DFT results

r²SCAN+rVV10 gives W₂VSe₄Te₂ in No. 156 a ΔHf of -0.49 eV atom⁻¹.
AM05 predicts that RbNa₂P in No. 59 (remark: doubtful: the gap is so narrow that the bands may be inverted) has a harmonic average of the effective mass of holes over crystal directions of 1.215 m_0.